Q: What does LAK ΔSCF on r²SCAN geometries give for a Ga atom (with a share of the trapped electrons; neighbours O at 1.89, 1.89 and 1.92 Å; nearest metal Ga at 2.44 Å; 2.37 Å from the defect) at interstitial H (charge -1; as a hydroxyl; nearest metals Ga at 2.4 Å, Ga at 2.5 Å, Ga at 2.5 Å, Ga at 2.6 Å and Ga at 2.7 Å) in amorphous Ga2O3 (a-Ga2O3) (remark: not checked against measurements; a learned potential made the glass; metals trap two of the electrons, and in HSE06 such forms are almost never as stable as charge +1; includes a lasting rearrangement of the glass; without the cell's charged background, about 0.2 eV higher per unit of positive charge)?
A: The ΔE_B(Ga 2p) with respect to the pristine-film Ga average is -0.38 eV.

Task: estimate the r²SCAN ΔSCF result for an interstitial H atom in GaN (charge -1, atom: Ga with 1 H at 1.82 Å and 4 N at 1.97 to 2.03 Å, 1.8 Å from the defect) (remark: such values missed their lab check, which had only other elements).
Answer: Ga 2p binding energy shift with respect to the pristine bulk -0.73 eV, initial-state contribution to the Ga 2p core-level shift relative to the perfect crystal -0.69 eV and final-state term of the Ga 2p CLS (referenced to the defect-free bulk) -0.04 eV

Task: estimate the HSE06 ΔSCF on r²SCAN geometries result for a random atom in amorphous In-Ga-Zn oxide (In:Ga:Zn = 1:3:2) (defect-free) (remark: not checked against measurements; a learned potential made the glass).
Answer: average Ga 2p chemical shift from the mean gallium binding energy in the defect-free film (12 sites) -0.01 eV, Ga 2p binding energy minus its mean over Ga atoms in the defect-free film, lowest of 12 sites -0.56 eV, XPS binding-energy shift of Ga 2p from the gallium average in the defect-free film (highest value among 12 sites) 0.34 eV, dispersion (1 s.d.) of gallium 2p core-level shifts among 12 sites 0.23 eV, average In 3d chemical shift from the mean indium binding energy in the defect-free film (12 sites) -0.18 eV and In 3d binding energy minus its mean over In atoms in the defect-free film, lowest of 12 sites -0.51 eV

Task: estimate the HSE06 ΔSCF on r²SCAN geometries result for a Ga atom (neighbours O at 1.91, 1.92, 1.95, 1.97 and 1.99 Å; nearest metal In at 3.09 Å) in amorphous InGaZnO4 of low density (5.53 g/cm³) (defect-free, quenched sample 2) (remark: not checked against measurements; a learned potential made the glass).
Answer: ΔE_B(Ga 2p) with respect to the pristine-film Ga average 0.06 eV

Task: estimate the r²SCAN ΔSCF on HSE06 geometries result for a Ga atom (bonded to 4 O at 1.81 to 1.93 Å; 3.2 Å from the defect's centre; 3.6 Å into the amorphous InGaZnO4 from the interface) at an O vacancy (charge +2; 1.3 Å into the amorphous InGaZnO4 from the interface) in a stack of amorphous InGaZnO4 capped with amorphous SiO2 (remark: atoms' shifts narrowly missed their lab check; one small model of the interface; includes a wider rearrangement of the stack; atoms move off their sites).
Answer: Ga 2p binding energy shift with respect to the same atom without the defect 0.60 eV

Q: What does r²SCAN ΔSCF give for a Ga atom (with a share of the trapped electrons; neighbours O at 1.94, 2.01 and 2.05 Å; nearest metal In at 2.68 Å; 1.8 Å from the defect) at an O vacancy holding one H (charge -1; as H on metal; the missing O was bonded to 1 In and 2 Ga; nearest metals Ga at 1.8 Å, Ga at 1.8 Å, In at 2.1 Å, Ga at 3.6 Å and Ga at 3.6 Å) in non-crystalline In–Ga–Zn oxide with [In]:[Ga]:[Zn] = 2:3:1 (remark: not checked against measurements; a learned potential made the glass; it may ionize in a larger cell; metals trap two of the electrons, and in HSE06 such forms are almost never as stable as charge +1; without the cell's charged background, about 0.2 eV higher per unit of positive charge)?
A: The ΔE_B(Ga 2p) with respect to the pristine-film Ga average is -0.49 eV.

Q: What does r²SCAN ΔSCF give for the C–vacancy complex (C_{As}–V_{As}) in GaAs (charge 0, atom: Ga with 1 C at 1.98 Å and 2 As at 2.46 Å, 2.0 Å from the defect) (remark: such values missed their lab check, which had only other elements; one k-point can split like atoms by about 0.3 eV)?
A: The Ga 2p binding energy shift with respect to the pristine bulk is 0.42 eV, the initial-state contribution to the Ga 2p core-level shift relative to the perfect crystal is 0.37 eV and the final-state term of the Ga 2p CLS (referenced to the defect-free bulk) is 0.05 eV.

Q: What does HSE06 ΔSCF on r²SCAN geometries give for a Ga atom (neighbours O at 1.83, 1.87 and 1.92 Å; H at 1.60 Å; nearest metal In at 2.97 Å; 1.6 Å from the defect) at an O vacancy holding one H (charge +1; as H on metal; the missing O was bonded to 1 In, 1 Ga and 1 Zn; nearest metals Ga at 1.8 Å, In at 2.3 Å, Zn at 2.6 Å, Ga at 3.3 Å and Zn at 3.5 Å) in non-crystalline In–Ga–Zn oxide with [In]:[Ga]:[Zn] = 2:1:1 (remark: not checked against measurements; a learned potential made the glass; without the cell's charged background, about 0.2 eV higher per unit of positive charge)?
A: The ΔE_B(Ga 2p) with respect to the pristine-film Ga average is 0.36 eV.